At the PBEsol level, a Pb dopant on an Ag site (Pb_Ag) (3-fold site) in Ag₄O₄STe (P2₁3) (site fraction 1/16) shows a substitutional energy of -0.17 eV.
According to MACE-MPA-0 (machine-learned potential), a Ta dopant on a Sc site (Ta_Sc) in AgScY₂ (P4/mmm) (site fraction 1/8) has a substitutional energy of 0.74 eV.
At the r²SCAN-L level, P substituting for Ge in half-Heusler ZrNiGe (F-43m) (1 in 8) (remark: doubtful: it includes the strain energy of another functional's geometry) shows a substitutional energy of -0.15 eV.
At the PET-OMat-S (machine-learned potential) level, a Zn dopant on an Al site (Zn_Al) (10-fold site) in Al₈LaMn₄ (C2/m) (site fraction 1/16) (remark: not the ground state) shows a substitutional energy of 0.46 eV.